CdSSe4 (No. 31) by DFT-PBEsol (remark: without LO-TO splitting) => ω_max(Γ) 430 cm⁻¹
In2Al5BN8 (No. 156) by PET-MAD-S 1.6 (machine-learned potential) (remark: without LO-TO splitting) => ω_max(Γ) 1156 cm⁻¹